baddeleyite (ZrO2), Tc incorporated on the Zr sublattice, M_tot = 2 μ_B at q = -1, M_tot = 1 μ_B at q = -2
functional: DD-r2SCAN
remark: the spin is unsure; such values missed their lab check
Franck–Condon shift dFC in charge state -1, from the geometry of charge state -2: 0.87 eV
S (q = -1, from the q = -2 geometry): 16
ħΩ (charge -1, -1/-2 configuration coordinate): 48 meV
Franck–Condon shift dFC in charge state -2, from the geometry of charge state -1: 0.78 eV
S (q = -2, from the q = -1 geometry): 15
ħΩ (charge -2, -1/-2 configuration coordinate): 45 meV

zircon-type ZrSiO4, missing Zr atom, M_tot = 1 μ_B at q = +1, M_tot = 0 μ_B at q = 0
functional: HISS
remark: such values missed their lab check
Franck–Condon shift dFC in charge state +1, from the geometry of charge state 0: 1.63 eV
S (q = +1, from the q = 0 geometry): 32
ħΩ (charge +1, +1/0 configuration coordinate): 45 meV
Franck–Condon shift dFC in charge state 0, from the geometry of charge state +1: 1.68 eV
S (q = 0, from the q = +1 geometry): 29
ħΩ (charge 0, +1/0 configuration coordinate): 54 meV

beta-Ga2O3, missing Ga atom neighboring a H interstitial defect, on Ga bonded to 4 O at 1.84 Å on average, magnetization 1 μB per cell at charge -1 and 0 μB per cell at charge -2, not the lowest-energy form at charge -2
functional: HISS
remark: such values missed their lab check
Franck–Condon shift dFC in charge state -1, from the geometry of charge state -2: 1.40 eV
S (q = -1, from the q = -2 geometry): 33
ħΩ (charge -1, -1/-2 configuration coordinate): 37 meV
Franck–Condon shift dFC in charge state -2, from the geometry of charge state -1: 1.43 eV
S (q = -2, from the q = -1 geometry): 31
ħΩ (charge -2, -1/-2 configuration coordinate): 41 meV

HfZrO4 (Pc), Fe incorporated on the Hf sublattice, total spin moment of 4 μB in the +2 charge state and 5 μB in the +1 charge state, with a metastable structure in the +2 charge state
functional: HISS
remark: the same atoms are lower as another defect; may be a broken-symmetry spin state; the spin is unsure; such values missed their lab check
Franck–Condon shift dFC in charge state +2, from the geometry of charge state +1: 1.29 eV
S (q = +2, from the q = +1 geometry): 40
ħΩ (charge +2, +2/+1 configuration coordinate): 28 meV
Franck–Condon shift dFC in charge state +1, from the geometry of charge state +2: 1.42 eV
S (q = +1, from the q = +2 geometry): 42
ħΩ (charge +1, +2/+1 configuration coordinate): 30 meV

low quartz (SiO2), N incorporated on the O sublattice neighboring a F interstitial defect, M_tot = 1 μ_B at q = +1, M_tot = 0 μ_B at q = 0
functional: DD-r2SCAN
remark: such values missed their lab check
Franck–Condon shift dFC in charge state +1, from the geometry of charge state 0: 1.62 eV
S (q = +1, from the q = 0 geometry): 29
ħΩ (charge +1, +1/0 configuration coordinate): 49 meV
Franck–Condon shift dFC in charge state 0, from the geometry of charge state +1: 1.73 eV
S (q = 0, from the q = +1 geometry): 27
ħΩ (charge 0, +1/0 configuration coordinate): 57 meV

diamond (C), substitutional S impurity, M_tot = 0 μ_B at q = +2, M_tot = 1 μ_B at q = +1
functional: r2SCAN
remark: such values missed their lab check
Franck–Condon shift dFC in charge state +2, from the geometry of charge state +1: 0.50 eV
S (q = +2, from the q = +1 geometry): 6.8
ħΩ (charge +2, +2/+1 configuration coordinate): 74 meV
Franck–Condon shift dFC in charge state +1, from the geometry of charge state +2: 0.39 eV
S (q = +1, from the q = +2 geometry): 6.1
ħΩ (charge +1, +2/+1 configuration coordinate): 64 meV

2H-AlN, Tc incorporated on the Al sublattice, M_tot = 1 μ_B at q = +1, M_tot = 0 μ_B at q = 0
functional: HISS
remark: such values missed their lab check
Franck–Condon shift dFC in charge state +1, from the geometry of charge state 0: 0.74 eV
S (q = +1, from the q = 0 geometry): 12
ħΩ (charge +1, +1/0 configuration coordinate): 55 meV
Franck–Condon shift dFC in charge state 0, from the geometry of charge state +1: 0.75 eV
S (q = 0, from the q = +1 geometry): 12
ħΩ (charge 0, +1/0 configuration coordinate): 54 meV

β-Si3N4 (P6_3/m), Al incorporated on the Si sublattice neighboring C incorporated on the Si sublattice, total spin moment of 1 μB in the 0 charge state and 0 μB in the -1 charge state, with a metastable structure in the 0 charge state
functional: r2SCAN
remark: from an extrapolated curve; such values missed their lab check
Franck–Condon shift dFC in charge state 0, from the geometry of charge state -1: 0.61 eV
S (q = 0, from the q = -1 geometry): 9.3

4H-SiC (P6_3mc), Ge incorporated on the Si sublattice neighboring a missing C atom, Si at the h site, C at the k site, total moment 0 μB for q = 0 and 1 μB for q = -1, metastable geometry for q = -1
functional: DD-r2SCAN
remark: such values missed their lab check
Franck–Condon shift dFC in charge state 0, from the geometry of charge state -1: 0.58 eV
S (q = 0, from the q = -1 geometry): 15
ħΩ (charge 0, 0/-1 configuration coordinate): 34 meV
Franck–Condon shift dFC in charge state -1, from the geometry of charge state 0: 0.55 eV
S (q = -1, from the q = 0 geometry): 15
ħΩ (charge -1, 0/-1 configuration coordinate): 33 meV

alpha-Al2O3 (R-3c), C incorporated on the Al sublattice, M_tot = 0 μ_B at q = +1, M_tot = 1 μ_B at q = 0
functional: DD-r2SCAN
remark: such values missed their lab check
Franck–Condon shift dFC in charge state +1, from the geometry of charge state 0: 2.35 eV
S (q = +1, from the q = 0 geometry): 26
ħΩ (charge +1, +1/0 configuration coordinate): 86 meV
Franck–Condon shift dFC in charge state 0, from the geometry of charge state +1: 1.99 eV
S (q = 0, from the q = +1 geometry): 23
ħΩ (charge 0, +1/0 configuration coordinate): 81 meV

baddeleyite-type HfO2, Sn incorporated on the Hf sublattice neighboring Ta incorporated on the Hf sublattice, M_tot = 1 μ_B at q = 0, M_tot = 0 μ_B at q = -1
functional: HSE06
remark: one charge is never the lowest (negative U); such values missed their lab check
Franck–Condon shift dFC in charge state 0, from the geometry of charge state -1: 1.14 eV
S (q = 0, from the q = -1 geometry): 24
ħΩ (charge 0, 0/-1 configuration coordinate): 41 meV
Franck–Condon shift dFC in charge state -1, from the geometry of charge state 0: 1.03 eV
S (q = -1, from the q = 0 geometry): 21
ħΩ (charge -1, 0/-1 configuration coordinate): 43 meV

rutile SnO2 (P4_2/mnm), Tc incorporated on the Sn sublattice, M_tot = 2 μ_B at q = +1, M_tot = 3 μ_B at q = 0
functional: r2SCAN
remark: such values missed their lab check
Franck–Condon shift dFC in charge state +1, from the geometry of charge state 0: 0.72 eV
S (q = +1, from the q = 0 geometry): 12
ħΩ (charge +1, +1/0 configuration coordinate): 53 meV
Franck–Condon shift dFC in charge state 0, from the geometry of charge state +1: 0.77 eV
S (q = 0, from the q = +1 geometry): 12
ħΩ (charge 0, +1/0 configuration coordinate): 55 meV

Al4Sb3As (P-43m), Sn incorporated on the As sublattice, atomically ordered alloy
functional: HSE06
remark: unreliable, as a larger cell changes the relaxation energy greatly; not checked against measurements
Franck–Condon shift for electron capture at charge 0: 0.18 eV
mean phonon energy ħω for electron capture at q = 0: 32 meV

wurtzite GaN (P6_3mc), Zn incorporated on the Ga sublattice neighboring a missing N atom, M_tot = 1 μ_B at q = +1, M_tot = 0 μ_B at q = 0
functional: DD-r2SCAN
remark: one charge is never the lowest (negative U); such values missed their lab check
Franck–Condon shift dFC in charge state +1, from the geometry of charge state 0: 0.88 eV
S (q = +1, from the q = 0 geometry): 36
ħΩ (charge +1, +1/0 configuration coordinate): 21 meV
Franck–Condon shift dFC in charge state 0, from the geometry of charge state +1: 0.97 eV
S (q = 0, from the q = +1 geometry): 36
ħΩ (charge 0, +1/0 configuration coordinate): 24 meV

c-Si, substitutional C impurity neighboring a substitutional Sb impurity, M_tot = 0 μ_B at q = +1, M_tot = 1 μ_B at q = 0
functional: HISS
remark: the pair isn't bound at some charges; from an extrapolated curve; such values missed their lab check
Franck–Condon shift dFC in charge state 0, from the geometry of charge state +1: 0.39 eV
S (q = 0, from the q = +1 geometry): 18

h-BN (P63/mmc), interstitial H, net spin 1 μB at charge 0 and 0 μB at charge -1
functional: r2SCAN
remark: one charge is never the lowest (negative U); such values missed their lab check
Franck–Condon shift dFC in charge state 0, from the geometry of charge state -1: 0.72 eV
S (q = 0, from the q = -1 geometry): 14
ħΩ (charge 0, 0/-1 configuration coordinate): 46 meV
Franck–Condon shift dFC in charge state -1, from the geometry of charge state 0: 1.00 eV
S (q = -1, from the q = 0 geometry): 16
ħΩ (charge -1, 0/-1 configuration coordinate): 59 meV

anatase TiO2 (I41/amd), N on O's site, net spin 1 μB at charge +6 and 0 μB at charge +5, in a metastable form at charge +5
functional: r2SCAN
remark: it has rearranged away from the named sites; one charge is never the lowest (negative U); an unsure charge correction; from an extrapolated curve; such values missed their lab check
Franck–Condon shift dFC in charge state +6, from the geometry of charge state +5: 1.41 eV
S (q = +6, from the q = +5 geometry): 29

InGaZnO4 (P2/m), Mg incorporated on the Zn sublattice neighboring a missing Zn atom, no cation disorder, net spin moment per supercell 1 μB in charge state -1 and 0 μB in charge state -2
functional: DD-r2SCAN
remark: one charge is never the lowest (negative U); such values missed their lab check
Franck–Condon shift dFC in charge state -1, from the geometry of charge state -2: 1.09 eV
S (q = -1, from the q = -2 geometry): 40
ħΩ (charge -1, -1/-2 configuration coordinate): 23 meV
Franck–Condon shift dFC in charge state -2, from the geometry of charge state -1: 1.55 eV
S (q = -2, from the q = -1 geometry): 44
ħΩ (charge -2, -1/-2 configuration coordinate): 32 meV

C-type Sc2O3, Al incorporated on the Sc sublattice, Sc site, CN = 6 (O), d_avg = 2.12 Å, M = 0 μB (q = 0), 1 μB (q = -1)
functional: r2SCAN
remark: one charge would lose its carrier to a band; from an extrapolated curve; such values missed their lab check
Franck–Condon shift dFC in charge state -1, from the geometry of charge state 0: 0.97 eV
S (q = -1, from the q = 0 geometry): 21

bixbyite In2O3 (Ia-3), Ti on In's site next to a vacancy of O, on the In site with 6 O neighbours at a mean 2.19 Å, net spin 1 μB at charge +2 and 0 μB at charge +1, in a metastable form at charge +1
functional: HSE06
remark: a lower state was found; one charge is never the lowest (negative U); the pair isn't bound at some charges; such values missed their lab check
Franck–Condon shift dFC in charge state +2, from the geometry of charge state +1: 0.55 eV
S (q = +2, from the q = +1 geometry): 31
ħΩ (charge +2, +2/+1 configuration coordinate): 12 meV
ħΩ (charge +1, +2/+1 configuration coordinate): 12 meV